According to r²SCAN+SOC, an yttrium dopant on a lanthanum site in LaTiPO in P4/nmm, #129 (1 in 8) has a substitution energy of 0.08 eV.

According to r²SCAN+rVV10, a niobium dopant on an arsenic site in Ge2As2Te5 in P-3m1, #164 (1 in 8) has a substitution energy of -0.78 eV.

According to r2SCAN meta-GGA, a calcium dopant on a lanthanum site in LaZnSbS in R-3m, #166 (1 in 8) has a substitution energy of 1.40 eV.

At the DFT (PBEsol) level, a niobium dopant on a zirconium site in Zr3O in P6322, #182 (1 in 18) shows a substitution energy of 0.73 eV.

According to HSE06 hybrid DFT, Mo substituting for Ta in theta-TaN in P-6m2 (1 in 18) has a substitution energy of 1.86 eV.

According to r2SCAN meta-GGA, a boron dopant on a sulfur site in Zr5Pb3S in P63/mcm, #193 (1 in 4) has a substitution energy of 1.93 eV.

According to r²SCAN+D4, a sulfur dopant on a carbon site (6-fold site) in Al6C3N2 in R-3m, #166 (1 in 12) has a substitution energy of 1.60 eV.

According to DFT (PBEsol), a chromium dopant on a niobium site in L12 NbRu3 (1 in 8) (remark: doubtful) has a substitution energy of 1.00 eV.

According to r2SCAN meta-GGA, Ag substituting for Hg (site 2 of 5) in Hg5ZnS6 in P3m1 (1 in 20) has a substitution energy of 0.70 eV.

At the DFT (PBEsol) level, a gold dopant on a cadmium site in ordered Cd0.5Zn0.5SiP2 in I-4, #82 (1 in 5) shows a substitution energy of 0.75 eV.

At the HSE06 hybrid DFT level, a hafnium dopant on an yttrium site in Mg3Y3CuSi2 in P-62m, #189 (1 in 9) shows a substitution energy of 1.17 eV.

At the vdW-DF level, a palladium dopant on a copper site in CuHf2Bi3 in P-4m2, #115 (1 in 4) (remark: doubtful: it includes the strain energy of another functional's geometry) shows a substitution energy of -0.94 eV.